Q: What does r2SCAN give for Rb4KReO6 (C2/m)?
A: The electric field gradient (EFG) Vzz at potassium nuclei is -7.26 ×10²¹ V/m², the EFG asymmetry parameter η at the K site is 0.70, the modulus of the potassium nuclear quadrupole coupling e²Qq/h is 10.6 MHz, the highest K NQR frequency is 5.71 MHz, the electric field gradient (EFG) Vzz at rhenium nuclei is -4.57 ×10²¹ V/m² and the EFG asymmetry parameter η at the Re site is 0.49.

Task: estimate the r2SCAN result for ScNiPt4Ga2 (P4/mmm).
Answer: ε2^inter(3 eV) 18 and ε2^inter(5 eV) 9.3

Task: estimate the r2SCAN+U result for K2Mn(OH)6 (R-3).
Answer: electric field gradient (EFG) Vzz at potassium nuclei -0.57 ×10²¹ V/m², EFG asymmetry parameter η at the K site 0.00, modulus of the potassium nuclear quadrupole coupling e²Qq/h 0.831 MHz, highest K NQR frequency 0.415 MHz, electric field gradient (EFG) Vzz at manganese nuclei -0.64 ×10²¹ V/m² and EFG asymmetry parameter η at the Mn site 0.00

Task: estimate the r2SCAN result for Ca2Cu3GaAl4 (P-4m2).
Answer: spectral width of the hyperbolic regime 0.00 eV and mean interband ε″ (800–2500 nm) 30

Task: estimate the r2SCAN+rVV10 result for Cs2Tl2HgSe4 (P-1).
Answer: V/N 34.7 Å³/atom

Q: What does r2SCAN give for BaFeAgP (P4/nmm)?
A: The ωp is 2.24 eV, the √⟨v_F²⟩ is 3.54 ×10⁵ m/s, the electrical resistivity times electron MFP is 39.3 ×10⁻¹⁶ Ω m², the plasma frequency along the direction where it is lowest is 1.46 eV, the maximum plasma frequency is 2.54 eV and the product of resistivity and electron mean free path along the most favourable axis is 32.7 ×10⁻¹⁶ Ω m².

Task: estimate the r2SCAN result for Zn6Ga5Al (C2/m).
Answer: real relative permittivity (n² − k²) at 633 nm -22 and imaginary permittivity ε″ at 633 nm 34

Task: estimate the r2SCAN result for Sr2Pd4CuAs3 (P-4m2).
Answer: unscreened plasma energy of the conduction electrons 4.00 eV, minimum unscreened ħω_p over polarizations 3.06 eV, lowest plasmon energy 13.45 eV, LSPR quality factor −ε′/ε″ (λ = 633 nm) 0.13, solar-weighted absorptance of an optically thick sample 46 % and daylight transmittance of a 10 nm film 40 %